1. free-standing (101) slab of polar orthorhombic (Pca21) ZrO$_2$ with 8 cation layers, polar axis c, with 3 × (O replaced by NH) on each face per 37 Å² cell: r2SCAN+rVV10 (remark: not checked against measurements; it may have no barrier to the lower form; only metastable) spacing between cation layers 7 and 8 (counted from the polarization's positive face) 1.617 Å
2. substrate-free HfO$_2$ film 8 cation layers thick, cut parallel to the (112) plane of the tetragonal P42/nmc crystal, indexed on a 3.6 × 3.6 × 5.2 Å cell, with 1 NH3 taken up on each face per 36 Å² cell: r2SCAN+rVV10 (remark: not checked against measurements; it may have no barrier to the lower form; sensitive to the arrangement of H; only metastable) spacing between cation layers 7 and 8 (counted from the face with the higher vacuum level) 1.649 Å